{"formula": "delafossite CuInO2", "sg": "R-3m", "case": "-1% biaxial strain in the (10-10) plane", "xc": "PET-OMat-S (machine-learned potential)", "strain energy per atom [meV atom⁻¹]": 2.234, "average of the two in-plane principal stresses (tension taken as positive) [GPa]": -2.549}
{"formula": "In5AlP6", "sg": "P-4m2", "case": "+1.2% uniaxial strain along [001]", "xc": "GFN1-xTB (tight binding)", "strain energy per atom [meV atom⁻¹]": 0.540, "uniaxial stress σ (positive in tension) [GPa]": 0.567}
{"formula": "beta-Ge3N4", "case": "-0.5% biaxial strain in the (0001) plane", "xc": "DFT-PBE", "strain energy per atom [meV atom⁻¹]": 0.975, "average of the two in-plane principal stresses (tension taken as positive) [GPa]": -1.976}
{"formula": "AgSTeY", "sg": "Pmm2", "case": "-2% biaxial strain in the (001) plane", "xc": "DFT (LDA)", "strain energy per atom [meV atom⁻¹]": 6.386, "average of the two in-plane principal stresses (tension taken as positive) [GPa]": -2.182}
{"formula": "shandite Ni3Pb2S2", "case": "+1.5% biaxial strain in the (0001) plane", "xc": "SevenNet-l3i5 (machine-learned potential)", "strain energy per atom [meV atom⁻¹]": 1.884, "average of the two in-plane principal stresses (tension taken as positive) [GPa]": 1.081}
{"formula": "In2Ga2P3Sb", "sg": "Amm2", "case": "+1% biaxial strain in the (010) plane", "xc": "DFT-PBEsol", "strain energy per atom [meV atom⁻¹]": 1.847, "average of the two in-plane principal stresses (tension taken as positive) [GPa]": 1.250}
{"formula": "AsLa2O8Ta", "sg": "Cm", "case": "-2% biaxial strain in the (001) plane", "xc": "DFT-PBE", "strain energy per atom [meV atom⁻¹]": 3.591, "average of the two in-plane principal stresses (tension taken as positive) [GPa]": -2.213}
{"formula": "HfZrO4", "sg": "Pc", "case": "+2.25% uniaxial strain along [001]", "xc": "DFT-PBEsol", "strain energy per atom [meV atom⁻¹]": 3.446, "uniaxial stress σ (positive in tension) [GPa]": 4.788}
{"formula": "CaMnO2", "sg": "C2/m", "case": "-1.6% biaxial strain in the (001) plane", "xc": "rigid-ion Morse (force field)", "strain energy per atom [meV atom⁻¹]": 4.218, "average of the two in-plane principal stresses (tension taken as positive) [GPa]": -3.517}
{"formula": "ordered LiTa0.5Nb0.5O3", "sg": "Pmm2", "case": "+1.2% shear strain between [010] and [001]", "xc": "CHGNet 0.3.0 (machine-learned potential)", "strain energy per atom [meV atom⁻¹]": 0.149, "shearing stress (τ) [GPa]": 0.319}
{"formula": "ordered Sn0.5Ge0.5Si2N4", "sg": "Pm", "case": "+2.4% biaxial strain in the (001) plane, other dimensions held", "xc": "PET-OMAD-S (machine-learned potential)", "strain energy per atom [meV atom⁻¹]": 16.18, "average of the two in-plane principal stresses (tension taken as positive) [GPa]": 9.044}
{"formula": "rock-salt NaBr", "sg": "Fm-3m", "case": "+0.75% biaxial strain in the (111) plane", "xc": "r2SCAN+D3(BJ)", "strain energy per atom [meV atom⁻¹]": 0.354, "average of the two in-plane principal stresses (tension taken as positive) [GPa]": 0.305}
{"formula": "S2SeTe3Zn6", "sg": "P31m", "case": "-0.8% biaxial strain in the (0001) plane", "xc": "DFT-PBEsol", "strain energy per atom [meV atom⁻¹]": 1.140, "average of the two in-plane principal stresses (tension taken as positive) [GPa]": -0.970}
{"formula": "CaCdF4", "sg": "R-3m", "case": "+2.25% biaxial strain in the (10-10) plane, other dimensions held", "xc": "DFT (LDA)", "strain energy per atom [meV atom⁻¹]": 10.18, "average of the two in-plane principal stresses (tension taken as positive) [GPa]": 5.561}
{"formula": "CaCo2O4", "sg": "Cmcm", "case": "-2.25% biaxial strain in the (001) plane, other dimensions held", "xc": "DFT (LDA)", "remark": "doubtful", "strain energy per atom [meV atom⁻¹]": 14.81}
{"formula": "LaS3Y", "sg": "P3m1", "case": "+1% uniaxial strain along [11-20], other dimensions held", "xc": "DFT-PBEsol", "strain energy per atom [meV atom⁻¹]": 0.720, "uniaxial stress σ (positive in tension) [GPa]": 1.010}
{"formula": "BiGaO3", "sg": "R3c", "case": "-2.25% biaxial strain in the (0001) plane, other dimensions held", "xc": "PET-OMAD-S (machine-learned potential)", "strain energy per atom [meV atom⁻¹]": 15.28, "average of the two in-plane principal stresses (tension taken as positive) [GPa]": -9.487}
{"formula": "zinc-blende AlP", "sg": "F-43m", "case": "+2.4% biaxial strain in the (110) plane", "xc": "SevenNet-l3i5+D3(BJ) (machine-learned potential)", "strain energy per atom [meV atom⁻¹]": 12.46, "average of the two in-plane principal stresses (tension taken as positive) [GPa]": 4.026}
{"formula": "AlGa2N4Y", "sg": "Pm", "case": "-0.8% biaxial strain in the (001) plane", "xc": "PET-OMat-S (machine-learned potential)", "strain energy per atom [meV atom⁻¹]": 1.354, "average of the two in-plane principal stresses (tension taken as positive) [GPa]": -2.044}
{"formula": "CdCo2O3", "sg": "C2/m", "case": "+1% biaxial strain in the (001) plane", "xc": "PET-OMat-S (machine-learned potential)", "remark": "doubtful", "strain energy per atom [meV atom⁻¹]": 1.552, "average of the two in-plane principal stresses (tension taken as positive) [GPa]": 2.296}
{"formula": "O6PbSnSrTi", "sg": "Pmm2", "case": "-1.5% biaxial strain in the (001) plane", "xc": "MACE-MPA-0 (machine-learned potential)", "strain energy per atom [meV atom⁻¹]": 4.805, "average of the two in-plane principal stresses (tension taken as positive) [GPa]": -3.787}
{"formula": "FeO", "sg": "Fm-3m", "case": "+2.25% shear strain between [110] and [001]", "xc": "PET-OMat-S (machine-learned potential)", "strain energy per atom [meV atom⁻¹]": 0.758, "shearing stress (τ) [GPa]": 1.056}
{"formula": "ordered In0.25Ga0.5Sc0.25N", "sg": "P3m1", "case": "-0.5% uniaxial strain along [0001]", "xc": "DFT-PBEsol", "strain energy per atom [meV atom⁻¹]": 0.214, "uniaxial stress σ (positive in tension) [GPa]": -1.090}
{"formula": "AlGa2P3", "sg": "Imm2", "case": "+6.75% shear strain between [001] and [100]", "xc": "DFT (LDA)", "strain energy per atom [meV atom⁻¹]": 18.84, "shearing stress (τ) [GPa]": 4.471}
{"formula": "In3PSb2", "sg": "Imm2", "case": "-0.75% uniaxial strain along [100]", "xc": "MACE-MPA-0 (machine-learned potential)", "strain energy per atom [meV atom⁻¹]": 0.318, "uniaxial stress σ (positive in tension) [GPa]": -0.419}
{"formula": "FeCoNi", "sg": "P3m1", "case": "+3% uniaxial strain along [0001]", "xc": "SevenNet-l3i5 (machine-learned potential)", "strain energy per atom [meV atom⁻¹]": 10.93, "uniaxial stress σ (positive in tension) [GPa]": 10.92}
{"formula": "O6P2Zn", "sg": "C2/c", "case": "+4.5% shear strain between [001] and [010]", "xc": "DFT-PBE", "strain energy per atom [meV atom⁻¹]": 3.500, "shearing stress (τ) [GPa]": 2.071}
{"formula": "Se4SnTi", "case": "atomically thin sheet, +1.5% biaxial strain in its plane", "xc": "PET-OMat-S (machine-learned potential)", "strain energy per atom [meV atom⁻¹]": 3.716, "average in-plane stress (tensile positive) [N/m]": 0.945}
{"formula": "costibite (CoSSb)", "case": "-2% biaxial strain in the (100) plane", "xc": "optB88-vdW", "strain energy per atom [meV atom⁻¹]": 10.66, "average of the two in-plane principal stresses (tension taken as positive) [GPa]": -5.034}
{"formula": "InGa2As3", "sg": "Imm2", "case": "-0.5% biaxial strain in the (010) plane", "xc": "DFT-PBE", "strain energy per atom [meV atom⁻¹]": 0.550, "average of the two in-plane principal stresses (tension taken as positive) [GPa]": -0.615}
{"formula": "Li2NbSe2", "sg": "P-4m2", "case": "+0.8% biaxial strain in the (001) plane", "xc": "MACE-MPA-0 (machine-learned potential)", "remark": "doubtful: it relaxed to a cell whose proportions differ from the given one's by over 8%", "strain energy per atom [meV atom⁻¹]": 0.349, "average of the two in-plane principal stresses (tension taken as positive) [GPa]": 0.335}
{"formula": "Mo3Ta3W", "sg": "R3m", "case": "-2.25% biaxial strain in the (0001) plane, other dimensions held", "xc": "PET-OMat-S (machine-learned potential)", "strain energy per atom [meV atom⁻¹]": 29.19, "average of the two in-plane principal stresses (tension taken as positive) [GPa]": -13.13}